Calculated properties

* Li2O (P42/mnm), (001) surface, 18.4 Å film: HSE ionization potential 5.84 eV
* HfFe4Ge6 (I-42m), (100) surface, 9.1 Å film: LDA (remark: doubtful: it includes the strain energy of another functional's geometry) surface formation energy 2.45 J m-2
* parkerite-type Bi$_2$Rh$_3$Se$_2$, P substitutional on Se, 1 in 8: r²SCAN cell parameter a 11.46 Å, unit-cell parameter b 8.383 Å, c-axis lattice parameter 8.329 Å, ⟨d$_{NN}$⟩ (dopant site, 3-fold coordination) 2.285 Å, lattice volume change on a per-atom basis -1.240 %
* tetragonal Al$_6$Ta (I4/mmm): HSE density of states within about 0.2 eV of the Fermi energy 0.284 states/eV per atom
* TaSe2, Cl substituting for Se in a sheet, 1 in 24: HSE calculated energy gap between occupied and unoccupied states 0.000 eV
* (10-10)-oriented trigonal AgAl$_5$ surface (P-3m1), 9.9 Å film: LDA density of states within about 0.2 eV of the Fermi energy 0.378 states/eV per atom
* ZrNb2CrC4 (R3m), (11-20) surface, 4.7 Å film: GGA-PBEsol surface formation energy 3.20 J m-2
* monoclinic Br$_2$ClY (C2/m), sheet, 3 layers: r²SCAN+D3(BJ) ionization potential 7.81 eV
* tetragonal Pd$_2$ZnZr$_3$ (P4mm), Au substitutional on Pd (13-fold site), 1 in 8: HSE substitutional energy 0.49 eV
* (11-20)-oriented rhombohedral BaCu$_2$Ni surface (R-3m), 4.2 Å film: BLYP calculated energy gap 0.00 eV
* CsLiCl2 (P4/nmm): r²SCAN volume per atom 28.5 Å³ per atom
* orthorhombic C$_3$GeSi (Imm2): GFN1-xTB (tight binding) volume per atom 10.5 Å³ per atom